DFT results

| Crystal | Space group | Theory | Computed band-gap energy [eV] |
|---|---|---|---|
| ScZrAsTe | #160 | r2SCAN | 0.0 |